Simulation summary

With r²SCAN+rVV10, we obtain for the reaction O-H* + SiH4 → O-SiH3* + H2 on a-SiO2 with a surface OH coverage of 4.1 per nm² (1.45 nm² supercell) (remark: one patch of a glass that a learned potential made; the slab has a lower form) a bond distance of the new Si-O bond in the final state of 1.66 Å.